- baddeleyite (ZrO2), complex formed by zirconium-site aluminum and hydrogen in an interstitial position, charge -1, spin 1/2, about C1 symmetry, nucleus: Zr with 7 O at 2.08 to 2.41 Å, with the most spin: DD-PBE0 on HSE06 geometries (remark: hardly checked against measurements for such a metal; this charge is never the stable one; much of the isotropic part may be the PAW potential's error; the isotropic part is numerically unsure by about 3 MHz; the orbital term is left out, and may be large; the isotropic part lacks core polarization) a_iso(⁹¹Zr) 69.6 MHz